Crystal, System, Theory, Remark, Result
α-cristobalite SiO2(101) with 4.9 single silanols per nm², "etch step (*O)Si(CH3)3 + HF(g) + NH3(g) → *OH + NH3(g) + SiF(CH3)3(g) (HF breaking the last Si-O back bond, with NH3 as the proton's relay), 1.63 nm² cell", RPBE//r²SCAN+rVV10, not checked against measurements, energy of co-adsorption of both molecules prior to reaction (exothermic negative) -0.84 eV; E(separated products) − E(separated reactants) at the best site found -0.52 eV
H/Si(111) at a coverage of one H on every top-layer Si atom, "etch step (*Si)Si(OH)3 + H2O(g) + H2O(g) → *SiH + H2O(g) + Si(OH)4(g) (H2O breaking the last Si-Si back bond, with a second H2O as the proton's relay; once the site has reacted with 2 H2O), 1.15 nm² cell", HSE06-D3(BJ)//r²SCAN+rVV10, not checked against measurements, energy of co-adsorption of both molecules prior to reaction (exothermic negative) -0.99 eV